First-principles data

Task: estimate the r2SCAN+U result for monoclinic F7Sr2V (space group P2_1/c).
Answer: ratio of bulk modulus to shear modulus 2.06, speed of sound (longitudinal) 5.44 km s⁻¹, transverse sound velocity 2.95 km s⁻¹, average sound speed v_avg 3.29 km s⁻¹, Debye temperature θ_D 414 K and κ_min 1.1 W/(m·K)

Task: estimate the r²SCAN result for monoclinic Hf2PZn (space group P2_1/m) (remark: metallic, and in good metals electrons carry most of the heat).
Answer: ratio of bulk modulus to shear modulus 1.76, speed of sound (longitudinal) 4.83 km s⁻¹, transverse sound velocity 2.74 km s⁻¹, average sound speed v_avg 3.05 km s⁻¹, Debye temperature θ_D 354 K and κ_min 0.87 W/(m·K)

Q: What does r2SCAN+rVV10 give for C6H6MnO6S (space group Pnma)?
A: The ratio of bulk modulus to shear modulus is 2.62, the speed of sound (longitudinal) is 4.65 km s⁻¹, the transverse sound velocity is 2.34 km s⁻¹, the average sound speed v_avg is 2.62 km s⁻¹, the Debye temperature θ_D is 353 K and the κ_min is 1.1 W/(m·K).

Task: estimate the r²SCAN result for tetragonal ordered W0.5Mo0.5Cr (space group P4/mmm) (remark: metallic, and in good metals electrons carry most of the heat).
Answer: ratio of bulk modulus to shear modulus 1.99, speed of sound (longitudinal) 6.13 km s⁻¹, transverse sound velocity 3.36 km s⁻¹, average sound speed v_avg 3.75 km s⁻¹, Debye temperature θ_D 468 K and κ_min 1.3 W/(m·K)

Task: estimate the r²SCAN result for MgAu2Sn (space group Cmcm) (remark: metallic, and in good metals electrons carry most of the heat).
Answer: ratio of bulk modulus to shear modulus 4.78, speed of sound (longitudinal) 3.13 km s⁻¹, transverse sound velocity 1.27 km s⁻¹, average sound speed v_avg 1.43 km s⁻¹, Debye temperature θ_D 158 K and κ_min 0.43 W/(m·K)

Task: estimate the r²SCAN result for tetragonal Mg12Sc3Zr (space group P4/mmm) (remark: metallic, and in good metals electrons carry most of the heat).
Answer: ratio of bulk modulus to shear modulus 1.78, speed of sound (longitudinal) 5.97 km s⁻¹, transverse sound velocity 3.38 km s⁻¹, average sound speed v_avg 3.76 km s⁻¹, Debye temperature θ_D 396 K and κ_min 0.89 W/(m·K)

Task: estimate the r²SCAN result for trigonal ordered Hf0.5Ti1.5C (space group P-3m1) (remark: metallic, and in good metals electrons carry most of the heat).
Answer: ratio of bulk modulus to shear modulus 2.78, speed of sound (longitudinal) 5.57 km s⁻¹, transverse sound velocity 2.75 km s⁻¹, average sound speed v_avg 3.08 km s⁻¹, Debye temperature θ_D 380 K and κ_min 1.1 W/(m·K)

Q: What does r2SCAN+rVV10 give for tetragonal AlGaMgSe4 (space group I-4)?
A: The ratio of bulk modulus to shear modulus is 1.88, the speed of sound (longitudinal) is 4.10 km s⁻¹, the transverse sound velocity is 2.29 km s⁻¹, the average sound speed v_avg is 2.55 km s⁻¹, the Debye temperature θ_D is 259 K and the κ_min is 0.56 W/(m·K).

Q: What does r²SCAN give for orthorhombic O5PdSr2Zn (space group Cmc2_1)?
A: The ratio of bulk modulus to shear modulus is 1.94, the speed of sound (longitudinal) is 4.88 km s⁻¹, the transverse sound velocity is 2.69 km s⁻¹, the average sound speed v_avg is 3.00 km s⁻¹, the Debye temperature θ_D is 377 K and the κ_min is 1.0 W/(m·K).

Task: estimate the r²SCAN result for Ti2ZnC (space group R-3m) (remark: metallic, and in good metals electrons carry most of the heat).
Answer: ratio of bulk modulus to shear modulus 2.85, speed of sound (longitudinal) 6.05 km s⁻¹, transverse sound velocity 2.96 km s⁻¹, average sound speed v_avg 3.32 km s⁻¹, Debye temperature θ_D 415 K and κ_min 1.2 W/(m·K)

Q: What does r²SCAN give for monoclinic BaMg2O7Si2 (space group C2/c)?
A: The ratio of bulk modulus to shear modulus is 1.62, the speed of sound (longitudinal) is 5.83 km s⁻¹, the transverse sound velocity is 3.39 km s⁻¹, the average sound speed v_avg is 3.76 km s⁻¹, the Debye temperature θ_D is 474 K and the κ_min is 1.3 W/(m·K).

Task: estimate the r²SCAN result for rhombohedral AuCoGe2 (space group R-3m) (remark: metallic, and in good metals electrons carry most of the heat).
Answer: ratio of bulk modulus to shear modulus 3.71, speed of sound (longitudinal) 3.89 km s⁻¹, transverse sound velocity 1.73 km s⁻¹, average sound speed v_avg 1.95 km s⁻¹, Debye temperature θ_D 231 K and κ_min 0.64 W/(m·K)

Task: estimate the r²SCAN result for orthorhombic CrSi2Y (space group Cmcm) (remark: metallic, and in good metals electrons carry most of the heat).
Answer: ratio of bulk modulus to shear modulus 1.49, speed of sound (longitudinal) 6.37 km s⁻¹, transverse sound velocity 3.79 km s⁻¹, average sound speed v_avg 4.20 km s⁻¹, Debye temperature θ_D 479 K and κ_min 1.1 W/(m·K)

Task: estimate the r²SCAN result for TaMn2Pt9 (space group P4/mmm) (remark: metallic, and in good metals electrons carry most of the heat).
Answer: ratio of bulk modulus to shear modulus 2.48, speed of sound (longitudinal) 4.47 km s⁻¹, transverse sound velocity 2.29 km s⁻¹, average sound speed v_avg 2.56 km s⁻¹, Debye temperature θ_D 308 K and κ_min 0.82 W/(m·K)

Task: estimate the r2SCAN+rVV10 result for FeCH3PO3·H2O (space group P21).
Answer: ratio of bulk modulus to shear modulus 2.33, speed of sound (longitudinal) 3.92 km s⁻¹, transverse sound velocity 2.05 km s⁻¹, average sound speed v_avg 2.29 km s⁻¹, Debye temperature θ_D 321 K and κ_min 0.99 W/(m·K)

Q: What does r²SCAN give for monoclinic CTaTi (space group C2/m) (remark: metallic, and in good metals electrons carry most of the heat)?
A: The ratio of bulk modulus to shear modulus is 1.70, the speed of sound (longitudinal) is 6.12 km s⁻¹, the transverse sound velocity is 3.51 km s⁻¹, the average sound speed v_avg is 3.90 km s⁻¹, the Debye temperature θ_D is 489 K and the κ_min is 1.3 W/(m·K).

Task: estimate the r²SCAN result for monoclinic C2LaLiO6 (space group C2/c).
Answer: ratio of bulk modulus to shear modulus 2.65, speed of sound (longitudinal) 6.12 km s⁻¹, transverse sound velocity 3.07 km s⁻¹, average sound speed v_avg 3.44 km s⁻¹, Debye temperature θ_D 456 K and κ_min 1.4 W/(m·K)

Q: What does r²SCAN give for orthorhombic BBa3O12P3 (space group Ibca)?
A: The ratio of bulk modulus to shear modulus is 2.30, the speed of sound (longitudinal) is 5.01 km s⁻¹, the transverse sound velocity is 2.63 km s⁻¹, the average sound speed v_avg is 2.94 km s⁻¹, the Debye temperature θ_D is 355 K and the κ_min is 0.94 W/(m·K).

Task: estimate the r²SCAN result for orthorhombic Au3Ti (space group Pmmn) (remark: metallic, and in good metals electrons carry most of the heat).
Answer: ratio of bulk modulus to shear modulus 3.05, speed of sound (longitudinal) 3.84 km s⁻¹, transverse sound velocity 1.83 km s⁻¹, average sound speed v_avg 2.06 km s⁻¹, Debye temperature θ_D 239 K and κ_min 0.63 W/(m·K)

Task: estimate the r2SCAN+rVV10 result for monoclinic Ag2GeIn2Se6 (space group Cc).
Answer: ratio of bulk modulus to shear modulus 2.12, speed of sound (longitudinal) 3.14 km s⁻¹, transverse sound velocity 1.69 km s⁻¹, average sound speed v_avg 1.89 km s⁻¹, Debye temperature θ_D 190 K and κ_min 0.41 W/(m·K)

Q: What does r²SCAN give for Sr2HfTiO6 (space group Fm-3m)?
A: The ratio of bulk modulus to shear modulus is 1.65, the speed of sound (longitudinal) is 7.16 km s⁻¹, the transverse sound velocity is 4.14 km s⁻¹, the average sound speed v_avg is 4.60 km s⁻¹, the Debye temperature θ_D is 584 K and the κ_min is 1.6 W/(m·K).

Q: What does r²SCAN give for tetragonal Cu2GaTi3 (space group P4/mmm) (remark: metallic, and in good metals electrons carry most of the heat)?
A: The ratio of bulk modulus to shear modulus is 2.10, the speed of sound (longitudinal) is 5.77 km s⁻¹, the transverse sound velocity is 3.11 km s⁻¹, the average sound speed v_avg is 3.47 km s⁻¹, the Debye temperature θ_D is 422 K and the κ_min is 1.1 W/(m·K).

Task: estimate the r2SCAN+rVV10 result for monoclinic Se3Sn2TeY6 (space group C2/m) (remark: metallic, and in good metals electrons carry most of the heat).
Answer: ratio of bulk modulus to shear modulus 1.65, speed of sound (longitudinal) 4.60 km s⁻¹, transverse sound velocity 2.66 km s⁻¹, average sound speed v_avg 2.96 km s⁻¹, Debye temperature θ_D 294 K and κ_min 0.62 W/(m·K)

Task: estimate the r²SCAN result for orthorhombic CoGa2Gd (space group Cmmm) (remark: metallic, and in good metals electrons carry most of the heat).
Answer: ratio of bulk modulus to shear modulus 1.97, speed of sound (longitudinal) 4.41 km s⁻¹, transverse sound velocity 2.42 km s⁻¹, average sound speed v_avg 2.70 km s⁻¹, Debye temperature θ_D 306 K and κ_min 0.74 W/(m·K)

Q: What does r²SCAN give for hexagonal AuGeSc (space group P6_3mc) (remark: metallic, and in good metals electrons carry most of the heat)?
A: The ratio of bulk modulus to shear modulus is 2.21, the speed of sound (longitudinal) is 4.39 km s⁻¹, the transverse sound velocity is 2.33 km s⁻¹, the average sound speed v_avg is 2.61 km s⁻¹, the Debye temperature θ_D is 293 K and the κ_min is 0.72 W/(m·K).

Q: What does r²SCAN give for tetragonal GaGeRh2Y (space group I4mm) (remark: metallic, and in good metals electrons carry most of the heat)?
A: The ratio of bulk modulus to shear modulus is 2.06, the speed of sound (longitudinal) is 5.25 km s⁻¹, the transverse sound velocity is 2.85 km s⁻¹, the average sound speed v_avg is 3.18 km s⁻¹, the Debye temperature θ_D is 364 K and the κ_min is 0.90 W/(m·K).

Task: estimate the r2SCAN+rVV10 result for orthorhombic AsAuRb2 (space group Cmcm).
Answer: ratio of bulk modulus to shear modulus 2.41, speed of sound (longitudinal) 2.46 km s⁻¹, transverse sound velocity 1.27 km s⁻¹, average sound speed v_avg 1.42 km s⁻¹, Debye temperature θ_D 134 K and κ_min 0.28 W/(m·K)

Task: estimate the r2SCAN+rVV10 result for Sr4AsP2 (space group I-42d) (remark: metallic, and in good metals electrons carry most of the heat).
Answer: ratio of bulk modulus to shear modulus 1.88, speed of sound (longitudinal) 4.30 km s⁻¹, transverse sound velocity 2.40 km s⁻¹, average sound speed v_avg 2.67 km s⁻¹, Debye temperature θ_D 260 K and κ_min 0.54 W/(m·K)

Q: What does r²SCAN give for cubic CaIr4La (space group F-43m) (remark: metallic, and in good metals electrons carry most of the heat)?
A: The ratio of bulk modulus to shear modulus is 3.27, the speed of sound (longitudinal) is 4.27 km s⁻¹, the transverse sound velocity is 1.99 km s⁻¹, the average sound speed v_avg is 2.24 km s⁻¹, the Debye temperature θ_D is 252 K and the κ_min is 0.66 W/(m·K).

Task: estimate the r²SCAN result for orthorhombic Ga4NiRhSr2 (space group Amm2) (remark: metallic, and in good metals electrons carry most of the heat).
Answer: ratio of bulk modulus to shear modulus 1.91, speed of sound (longitudinal) 4.16 km s⁻¹, transverse sound velocity 2.31 km s⁻¹, average sound speed v_avg 2.57 km s⁻¹, Debye temperature θ_D 279 K and κ_min 0.65 W/(m·K)

Q: What does r2SCAN+rVV10 give for monoclinic Pd2Sb4Sr3 (space group C2/m) (remark: metallic, and in good metals electrons carry most of the heat)?
A: The ratio of bulk modulus to shear modulus is 2.00, the speed of sound (longitudinal) is 3.81 km s⁻¹, the transverse sound velocity is 2.09 km s⁻¹, the average sound speed v_avg is 2.33 km s⁻¹, the Debye temperature θ_D is 227 K and the κ_min is 0.48 W/(m·K).

Task: estimate the r²SCAN result for calcium-ferrite-type CaGa2O4 (space group Pnma).
Answer: ratio of bulk modulus to shear modulus 1.85, speed of sound (longitudinal) 7.62 km s⁻¹, transverse sound velocity 4.27 km s⁻¹, average sound speed v_avg 4.75 km s⁻¹, Debye temperature θ_D 651 K and κ_min 1.9 W/(m·K)